Within PBEsol, Ga incorporated on the Si sublattice (4-fold site) in Au1 Cu4 La2 Si3 (C222) (1 in 9) is found to have a density of states within about 0.4 eV of the Fermi energy of 0.457 states/eV per atom.

Within r²SCAN, Al4 Co7 Ir1 Ta4 (Immm) (close pair) (remark: doubtful) is found to have a binding energy Eb of the defect pair (negative for attraction) of 0.024 eV.